DFT results

At the r2SCAN level, MgAu2Al (Cm) shows a unit-cell parameter a of 9.292 Å, a b-axis length of 3.358 Å, a unit-cell edge length c of 4.491 Å, a D_calc of 10.88 g/cm³, an avg. NN distance r_NN of 2.675 Å and a ∠(a, c) of the conventional cell of 104.1 deg.
At the N12 level, Ba2AlVO6 (Fm-3m) shows a V/N of 11.6 Å³ per atom.
At the PET-OMAD-S (machine-learned potential) level, WMoPt2 (P4/mmm) shows a formation energy per atom of -0.26 eV atom⁻¹.
According to vdW-DF2, Rb2RuClBr5 (I4mm) (on the lattice of Cs2RuClBr5) has a calculated VBM–CBM gap of 0.00 eV.
At the r2SCAN level, CdSO4 (Cmcm) (on the lattice of MgSO4) shows a calculated minimum direct band gap of 5.159 eV.
According to PET-MAD-S 1.6 (machine-learned potential), Cu2Ga2STe3 (C2) (+2% biaxial strain in the (001) plane) has a V/N of 25.5 Å³ per atom.
According to r2SCAN, Al7P2Sb5 (R3m) (on the lattice of Ga7P2Sb5) has a calculated minimum direct band gap of 0.695 eV.
At the PBEsol level, Nb5Pt (Cmmm) shows a bulk modulus of 207 GPa.